DFT results

crystal, symmetry, case, theory, remark, result
electron ionization of gaseous TaO(OH)2 with neutral loss of TaO(OH) to leave OH⁺ and 2 free electrons, -, -, B2GP-PLYP-D3(BJ)//ωB97X-D3(BJ), not checked against measurements, thermochemical threshold at 0 K 18.54 eV
one adsorbed Mo atom at a step along the close-packed direction of Mo(110) with an alternating Mo–Co edge, -, -, transition-state theory on r2SCAN+rVV10 with PBEsol's prefactor, this method missed its lab check on barriers; the added element's arrangement is assumed, periphery-diffusion hopping rate per path along the foot of the step at 25 °C 1.8 s⁻¹; periphery-diffusion hopping rate per path along the foot of the step at 100 °C 520 s⁻¹; periphery-diffusion hopping rate per path along the foot of the step at 250 °C 330000 s⁻¹; periphery-diffusion hopping rate per path along the foot of the step at 400 °C 1.2e+07 s⁻¹
beta-gallia, -, "Mg replacing Ga (Mg_Ga), charge 0, spin 1/2, on the Ga site with 6 O at a mean 2.00 Å, about C1 symmetry, nucleus: Ga with 4 O at 1.81 to 1.92 Å, 1.92 Å from the atom with the most spin", r2SCAN on HSE06 geometries, the isotropic part lacks core polarization; in a test radical the isotropic part was over 25% off the all-electron value, "isotropic hyperfine parameter a(⁶⁹Ga) -75.2 MHz; b(⁶⁹Ga) (axial hf term, A∥ = a + 2b) 1.86 MHz"
MoCl2* on the Si-terminated hexagonal MoSi2(10-11) surface, -, -, optB88-vdW//rev-vdW-DF2, "the same calculation in rev-vdW-DF2 missed its lab check; a bond is so stretched that an adsorbate may be little more than its pieces; some starts fell apart, so it may be short-lived", formation energy E_f with respect to solid molybdenum and gaseous HCl and H2 -2.12 eV
"Ru(0001)-p(2×2)-O (θ = 1/4, hcp sites)", -, "surface Ru atom (bonded to O and 9 Ru, and to Cl of the adsorbate; 1.1 Å below the adsorbate-free surface's top heavy atom; one of 2 alike) beside reacted MoCl5 (split into Cl4Mo (on Ru) and Cl (on Ru)), surface coverage 0.99 nm⁻²", r2SCAN on r2SCAN+rVV10 geometries, other products may be lower, "Q_Bader of Ru (ground state) 0.34 e; QTAIM charge of Ru in the presence of the core hole, including the hole's charge 0.01 e"
low-density non-crystalline InGaZnO4 (mass density 5.24 g/cm³), -, "Zn atom (neighbours O at 1.91, 1.96 and 2.07 Å; H at 1.59 Å; nearest metal Zn at 2.85 Å; 1.59 Å from the defect) at an O vacancy holding one H (charge -1; as H on metal; the missing O was bonded to 1 Ga and 2 Zn; nearest metals Zn at 1.6 Å, Ga at 1.7 Å, Zn at 2.1 Å, Zn at 2.8 Å and Zn at 3.7 Å)", LAK ΔSCF on r2SCAN geometries, "not checked against measurements; a learned potential made the glass; it may ionize in a larger cell; metals trap two of the electrons, and in HSE06 such forms are almost never as stable as charge +1; without the cell's charged background, about 0.2 eV higher per unit of positive charge", Zn 2p binding energy relative to the average for zinc in the defect-free film -0.28 eV
RuAl, Pm-3m, "step along [001] on the (110) surface, unreconstructed, one layer high, from the vicinal (320) surface with terraces 10.5 Å wide, lowest-energy edge termination in PBEsol at midway chemical potentials, whose least coordinated atom is Al with 8 neighbours, with 0.5 more Al atoms per period than the crystal and its terraces would have", DFT (PBEsol), such dipoles came out smaller than the few measured ones, electric dipole moment of one repeat length of step (positive for work function change ΔΦ < 0) 0.218 D
"(Mg, Ti)-codoped w-AlN with Mg on 16.7% and Ti on 16.7% of cation sites", -, "(0001) film, biaxial strain ε = -1%, one quasi-random cation arrangement in an Al32Mg8Ti8N48 cell", r2SCAN+rVV10, -, effective coordination number (ECN) of N 3.8; average bond length of N 1.907 Å
an isolated pair of neutral Mg and I atoms, -, "lowest electronic state found, classical scattering by the repulsive part of the potential, by centre-of-mass energy", scalar-relativistic CCSD(T), not checked against measurements, elastic momentum-transfer cross section Qm at 100 eV 3.99 Å²; elastic momentum-transfer cross section Qm at 300 eV 2.33 Å²; elastic momentum-transfer cross section Qm at 1000 eV 1.18 Å²; elastic momentum-transfer cross section Qm at 3000 eV 0.551 Å²
gaseous Si(NEt2)(OMe)2⁺, -, "singlet, cation of: (diethylamido)dimethoxosilicon", ωB97X-D3(BJ), -, Hirshfeld charge of the silicon atom 0.74 e; diethylamido (NEt2) Hirshfeld group charge 0.21 e; Hirshfeld charge per OMe ligand 0.03 e
oxygen vacancy (V_O) in amorphous indium gallium zinc oxide with In:Ga:Zn = 1:2:1, -, S2 (171-atom structural model), DD-PBE0 + transition-state theory with r2SCAN prefactors, a learned potential made the glass; not checked against measurements; corrected for the glass's own relaxation, "activation energy of diffusion for the defect in the +2 charge state, 100–400 °C 1.16 eV; log D0 (base 10, D0 in cm²/s) from the Arrhenius relation D = D0 exp(-Ea/kT), q = +2, 100 to 400 °C -3.1"
zinc-blende GeSi, -, "interstitial H atom (H_i), ordered host, defect in charge state -1", hybrid DFT (HSE06), "from a small supercell, whose images affect the defect strongly", hydrogen–germanium separation for the 4th to 6th closest neighbouring germanium atoms 2.95 Å; k_stretch(H–Ge) for the 4th–6th nearest Ge 0.2 eV/Å²
clean W(110), -, "reaction HfCp2Me2 → Hf(C5H5)2Me* + Me* (HfCp2Me2 = bis(cyclopentadienyl)dimethylhafnium) at a full inhibitor layer of 3-hexyne (bound by hexyne → C6H9* + ½ H2; 3.4 per nm²), less one molecule per cell,, lateral cell area: 1.48 nm²", rev-vdW-DF2//r2SCAN+rVV10, not checked against measurements; other bonds change too, "ΔE, separated reactants → adsorbed products 0.85 eV"
amorphous Al2O3 with 7.2×10¹⁴ OH/cm², -, "inhibitor layer of ethanol (bound by EtOH + OH* → C2H5O* + H2O), lateral cell area: 1.11 nm²", rev-vdW-DF2//r2SCAN+rVV10, r2SCAN+rVV10 missed its lab check on layers' densities and losses; one patch of a glass that a learned potential made; the slab has a lower form, saturation coverage θ_sat (filled until no sites remain or further molecules gain over 0.6 eV less than the first) 5.4 molecules per nm²
CaNiIn4, "Cmcm, #63", "r²SCAN meta-GGA geometry, axes labelled b, c, a from longest to shortest", LAK, -, "ρ₀λ product along a (constant mean free path approximation) 12.2 ×10⁻¹⁶ Ω m²; product of bulk resistivity and electron mean free path for current along b, with constant mean free path 23.7 ×10⁻¹⁶ Ω m²; resistivity–mean free path product for transport along c, constant-λ approximation 16.9 ×10⁻¹⁶ Ω m²; ρλ product (constant mean free path, from the direction-averaged conductivity) 16.3 ×10⁻¹⁶ Ω m²"
"aqueous conversion of [Ti(C2H7O7P2)(OH)(H2O)3]²⁺ (octahedral, singlet, ligand bound by 2 phosphoryl O, protonated at alcohol O and phosphoryl O ×3) to [Ti(C2H6O7P2)(H2O)5]²⁺ (pentagonal bipyramidal, singlet, ligand bound by 2 phosphoryl O, protonated at alcohol O and phosphoryl O ×2)", -, "balanced by liquid water; ligand, in any protonation state: 1-hydroxyethane-1,1-diphosphonate", ωB97M-V/SMD//B3LYP-D4 with no outer waters, not checked against measurements, ΔG° at 25 °C 47.2 kJ mol⁻¹